Calculated properties

amorphous InGaZnO4 with a low mass density of 5.24 g cm⁻³, O atom (bonded to 2 In and 1 Zn; 2.67 Å from the defect) at an O vacancy (charge 0; the missing O was bonded to 3 In and 1 Zn; nearest metals In at 1.5 Å, In at 2.0 Å, Zn at 2.8 Å, In at 2.8 Å and In at 3.3 Å) / r²SCAN (remark: not checked against measurements; a learned potential made the glass; with the core hole its sign may differ) / initial-state O 1s core-level binding energy shift relative to the O average in the defect-free film: -0.54 eV / initial-state chemical shift of the O 1s XPS binding energy from the same atom's defect-free value: -0.21 eV